First-principles data

| Compound | Space group | Case | Theory | Remark | Result |
|---|---|---|---|---|---|
| alpha-Al2O3 | R-3c | vanadium (V, which isn't a vacancy) on Al's site, charge 0, spin 1, about C3 symmetry, nucleus: Al with 6 O at 1.85 to 1.97 Å, 3.52 Å from the atom with the most spin, mean of 6 alike | HSE06 hybrid DFT | - | ²⁷Al nuclear quadrupole coupling constant (NQCC) 2.26 MHz; asymmetry parameter η 0.82; spin-up minus spin-down electron count in the atom's Voronoi cell 0.002 electrons; PAW-sphere s spin population of the atom 0.001 electrons; atomic p spin population ρ_p (PAW sphere) 0.001 electrons |
| aluminium nitride | - | oxygen–oxygen defect pair (O_N–O_N), charge -1, spin 1/2, about C1 symmetry, nucleus: Al with 3 N at 1.94 to 1.98 Å and 1 Al at 2.54 Å, 3.0 Å from the atom with the most spin | DD-PBE0 on HSE06 geometries | this charge is never the stable one | ²⁷Al nuclear quadrupole coupling constant (NQCC) -9.30 MHz; spin-up minus spin-down electron count in the atom's Voronoi cell 0.162 electrons |